First-principles data

When Tl2U3SbO12 (space group C2/m) is calculated with r²SCAN+U, the electrons per atom (filled shells, O 2p) is 4.6 and the band centre from the valence band top (filled shells, O 2p) is -2.89 eV.
When C16H16Se2 (space group P2_1/c) is calculated with r²SCAN+rVV10 shifted to the HSE06 gap, the refractive index at long wavelengths is 1.91, the electronic permittivity is 3.64, the refractive index at 589 nm is 1.97, the birefringence at long wavelengths is 0.179, the birefringence at 589 nm is 0.203 and the Abbe number is 22.